magnesium mercury sulfide (Mg3HgS4) (P-43m) by r2SCAN with HSE06 band edges -> p-type limit of E_F − E_V 0.45 eV, n-type Fermi-level limit below the conduction band edge -0.03 eV
K3Os(SO2)(CN)4·H2O(100) (P-1), terminated by half a plane of K over H, from the bulk band edges by hybrid DFT (HSE06) -> ionization potential (IP) 5.14 eV
SrLaPd4In2 (P-6m2), (10-10) surface, ending in 2 In over LaPd2 by DFT (r2SCAN) -> WF 4.02 eV
gallium aluminum nitride (GaAl3N4) (P-43m), antisite nitrogen on the aluminum sublattice (NAl) by hybrid DFT (HSE06) -> (+1/+2) CTL above the VBM 1.38 eV, (+1/+2) CTL below the CBM 3.25 eV, (0/+1) CTL above the VBM 2.35 eV, (0/+1) CTL below the CBM 2.28 eV, (-1/0) CTL above the VBM 2.75 eV, (-1/0) CTL below the CBM 1.88 eV
Zn4Te3Se(110) (P-43m), terminated by Zn2TeSe over Zn2Te2, from the bulk band edges by r2SCAN+rVV10 -> ionization potential (IP) 5.44 eV
Sr2SnSbAs(100) (P2_1/m), terminated by SnSb over Sr by r2SCAN+rVV10 -> E_surf 0.40 J/m²
BaSrZn intermetallic (I4mm), (101) slab, terminated by Zn over Ba by DFT (r2SCAN) -> WF 3.15 eV
cubic GaAs, nitrogen substituting for arsenic next to an arsenic-site vacancy (NAs–VAs) by DFT (r2SCAN) (remark: N_As–v_As(-3) can rearrange into a lower defect; N_As–v_As can rearrange into a lower defect; at or just beyond a band edge in HSE06) -> (-3/-1) CTL above the VBM 1.11 eV